DFT results

ScZr2Sn (P4/mmm, tetragonal)
functional: DFT (r2SCAN)
density: 6.43 g/cm³
energy above competing phases: 72 meV/atom
cohesive energy: 5.07 eV/atom
states at Fermi level: 1.16 per eV per atom

KCaP (P4/nmm, tetragonal)
functional: DFT (r2SCAN)
density: 1.95 g/cm³
energy above competing phases: -71 meV/atom
cohesive energy: 3.08 eV/atom

Zn4TeSe3 (I-42m)
functional: r²SCAN+rVV10
density: 5.47 g/cm³
energy above competing phases: 14 meV/atom
cohesive energy: 2.91 eV/atom

CuAsO4 (C2/c, monoclinic)
functional: DFT-PBEsol
density: 4.13 g/cm³
energy above competing phases: 38 meV/atom

Sr7ZnW16O48 (Cm, monoclinic)
functional: r²SCAN+U
density: 7.41 g/cm³
energy above competing phases: 90 meV/atom

CeFeGe3 (I4mm)
functional: DFT (r2SCAN)
density: 7.40 g/cm³
energy above competing phases: 18 meV/atom
cohesive energy: 4.48 eV/atom
states at Fermi level: 0.50 per eV per atom

CaRhBi (Pnma)
functional: DFT-PBEsol
density: 8.65 g/cm³
energy above competing phases: 12 meV/atom
states at Fermi level: 0.52 per eV per atom

Zr3Mn4Ge4 (Immm, orthorhombic)
functional: DFT (r2SCAN)
density: 7.10 g/cm³
energy above competing phases: 42 meV/atom
cohesive energy: 4.71 eV/atom
states at Fermi level: 0.46 per eV per atom

MgGeAs2 (I-42d, tetragonal)
functional: optB86b-vdW
density: 4.10 g/cm³
energy above competing phases: 25 meV/atom

GeSb4Se4 (P-3m1, trigonal)
functional: r²SCAN+rVV10
density: 5.93 g/cm³
energy above competing phases: 35 meV/atom
cohesive energy: 3.06 eV/atom
states at Fermi level: 0.01 per eV per atom

12R-Rb2LiFeF6
functional: r²SCAN+U
density: 4.05 g/cm³
energy above competing phases: -9 meV/atom

Rb2Cr2O7 (P-1)
functional: DFT (r2SCAN)
density: 3.28 g/cm³
energy above competing phases: -26 meV/atom
cohesive energy: 4.61 eV/atom
experiment: density 3.125 g/cm³ (triclinic)

SrAl2Te4 (I422, tetragonal)
functional: r²SCAN+rVV10
density: 4.69 g/cm³
energy above competing phases: 13 meV/atom
cohesive energy: 3.76 eV/atom

Zr2B (R-3m, rhombohedral)
functional: r²SCAN+rVV10
density: 6.33 g/cm³
energy above competing phases: 35 meV/atom
cohesive energy: 6.60 eV/atom
states at Fermi level: 0.52 per eV per atom

Al6Zr24N12F (Amm2, orthorhombic), spin-unpolarized
functional: DFT (r2SCAN)
density: 6.29 g/cm³
cohesive energy: 6.34 eV/atom
states at Fermi level: 0.414 per eV per atom

Zn2CoTeO6 (C2/c, monoclinic)
functional: r²SCAN+U
density: 5.97 g/cm³
energy above competing phases: -17 meV/atom